Task: estimate the MS-B86bl result for AlCuTiZn (Pmmm, orthorhombic) (fixed TiAuZnAl cell).
Answer: N(E) within ~0.2 eV of EF 0.732 states/eV per atom and mean Fermi speed 3.632 10⁵ m/s

Q: What does GGA-PBEsol give for NiAu (P4/nmm) (at 6 GPa)?
A: The N(E) within ~0.2 eV of EF is 1.011 states/eV per atom, the mean Fermi speed is 2.412 10⁵ m/s, the degree of spin polarisation around EF is -59.40 % and the maximum local spin moment is 0.467 μB.

Q: What does HISS give for Pd5Pt (P4/mmm)?
A: The N(E) within ~0.2 eV of EF is 1.128 states/eV per atom.

Task: estimate the HSE result for Ni₃S (Cmcm, orthorhombic) (+4.5% (001) biaxial strain).
Answer: N(E) within ~0.2 eV of EF 0.334 states/eV per atom, strain energy 26.54 meV/atom and mean biaxial stress (tension positive) 8.083 GPa

Q: What does GGA-PBEsol give for indium bismuthide (InBi) (P4/nmm, tetragonal) (+0.8% (001) biaxial strain) (remark: doubtful)?
A: The N(E) within ~0.2 eV of EF is 0.293 states/eV per atom.

Task: estimate the HSE result for fluorite-type CoSi2 (Fm-3m) (-2% uniaxial strain along [111]).
Answer: N(E) within ~0.2 eV of EF 0.260 states/eV per atom, mean Fermi speed 9.660 10⁵ m/s, strain energy 4.168 meV/atom and uniaxial stress (tension positive) -5.518 GPa

Q: What does r²SCAN give for Ga₃Y₂Zn (P3m1, trigonal)?
A: The N(E) within ~0.2 eV of EF is 0.468 states/eV per atom, the free-carrier plasma energy averaged over all directions is 4.057 eV, the ab-plane unscreened plasma frequency is 4.144 eV, the ωp ∥ c is 3.876 eV, the directionally averaged resistivity–mean free path product is 16.41 10⁻¹⁶ Ω m² and the ab-plane ρ × λ is 16.34 10⁻¹⁶ Ω m².

Task: estimate the r2SCAN+D3(BJ)-ATM result for Mo₂O₆TiV (R3, rhombohedral) (+1.2% (0001) biaxial strain) (remark: doubtful).
Answer: N(E) within ~0.2 eV of EF 0.182 states/eV per atom, degree of spin polarisation around EF -89.62 %, maximum local spin moment 1.731 μB, strain energy 1.522 meV/atom and mean biaxial stress (tension positive) 2.127 GPa